{"compound": "wurtzite gallium nitride", "system": "gallium vacancy complexed with sulfur at the nitrogen position, net magnetization 1 μB (q = -1), 0 μB (q = -2)", "method": "HSE06 hybrid DFT", "remark": "such values missed their lab check", "relaxation energy (charge -1, from the geometry of charge -2) [eV]": 0.58, "Huang Rhys factor (charge -1, from the geometry of charge -2)": 13, "effective phonon energy (charge -1, along the -1/-2 configuration coordinate) [meV]": 37, "relaxation energy (charge -2, from the geometry of charge -1) [eV]": 0.64, "Huang Rhys factor (charge -2, from the geometry of charge -1)": 14, "effective phonon energy (charge -2, along the -1/-2 configuration coordinate) [meV]": 40}
{"compound": "diamond cubic silicon", "system": "iron interstitial complexed with substitutional germanium, net magnetization 3 μB (q = +1), 2 μB (q = 0)", "method": "HSE06 hybrid DFT", "remark": "the pair isn't bound at some charges; such values missed their lab check", "relaxation energy (charge +1, from the geometry of charge 0) [eV]": 0.10, "Huang Rhys factor (charge +1, from the geometry of charge 0)": 3.9, "effective phonon energy (charge +1, along the +1/0 configuration coordinate) [meV]": 27, "relaxation energy (charge 0, from the geometry of charge +1) [eV]": 0.10, "Huang Rhys factor (charge 0, from the geometry of charge +1)": 3.7, "effective phonon energy (charge 0, along the +1/0 configuration coordinate) [meV]": 27}